Calculated properties

1. tantalum monoboride in Fm-3m, cubic, in the unit cell of TaC: RPBE average DOS within approximately ±0.2 eV of the Fermi level 0.176 states/eV per atom, mean carrier speed at the Fermi energy 6.610 10⁵ m/s
2. B6N5As in Cm, monoclinic, external pressure of 8 GPa: r2SCAN meta-GGA longest As–neighbour distance in the first coordination sphere 1.894 Å, ΔV/V -2.559 %
3. lead zirconate titanate 50/50 in I4/m, tetragonal: LDA+U lowest zone-center optical phonon frequency (negative if imaginary) -58.95 cm-1
4. TaSi3C4 in P3m1, trigonal: PET-OMAD-S (machine-learned potential) formation energy per atom -0.11 eV/atom
5. SnWSe4 in P2/m, monoclinic: r2SCAN meta-GGA average DOS within approximately ±0.2 eV of the Fermi level 0.330 states/eV per atom
6. LiF in F-43m, at 6 GPa: SevenNet-l3i5 (machine-learned potential) enthalpy relative to the rock-salt phase 87.22 meV atom⁻¹
7. indium(II) telluride in Fm-3m, cubic, uniaxial strain ε = -3% along [001]: r2SCAN meta-GGA average DOS within approximately ±0.2 eV of the Fermi level 0.460 states/eV per atom, mean carrier speed at the Fermi energy 9.307 10⁵ m/s, longitudinal stress in uniaxial tension (+) or compression (−) -2.440 GPa
8. strontium titanium trioxide in P4mm, tetragonal, external pressure of 20 GPa: DFT (PBE) calculated bandgap 2.08 eV [measured: SrTiO3 (cubic perovskite) at ambient pressure: band gap = 3.25 eV (indirect)]
9. SnGeSe2, sheet, +3.2% uniaxial strain in its plane, at right angles to a shortest lattice vector, other dimensions held: DFT (PBEsol) (remark: doubtful) EA 3.45 eV
10. beta-mercury(II) sulfide, in the unit cell of CdS: optB88-vdW isotropic aggregate VP 3.210 km/s, transverse acoustic velocity vT in polycrystalline form 1.162 km/s, θD from elastic constants 132.3 K [measured: unstrained HgS (cinnabar, P3121): longitudinal speed of sound = 2.4 km/s, transverse speed of sound = 1.27 km/s; unstrained HgS (phase not stated): Debye temperature = 152 K (calorimetric, extrapolated to 0 K)]
11. Bi2P2Se3 in R-3m, rhombohedral: PET-MAD-S 1.6 (machine-learned potential) (remark: doubtful: it relaxed to a cell whose proportions differ from the given one's by over 8%) lowest zone-center optical phonon frequency (negative if imaginary) -155.5 cm-1
12. Li4AsCl in R-3m, rhombohedral: DFT (PBE) formation energy per atom -0.97 eV/atom
13. In2GaYN4 in Pm, monoclinic, uniaxial strain ε = +1% along [001]: DFT (PBEsol) cell volume per atom 14.9 Å^3/atom
14. Sc5BN6 in R32, rhombohedral: DFT (PBEsol) mh* (harmonic average over directions) 0.663 m_0
15. SnWS4 in P2/m, on the lattice of SnWSe4: r2SCAN+rVV10 (remark: doubtful) average DOS within approximately ±0.2 eV of the Fermi level 0.190 states/eV per atom
16. SnSiCrO6 in R3, rhombohedral: rev-vdW-DF2 magnetization M 0.22 μ_B/atom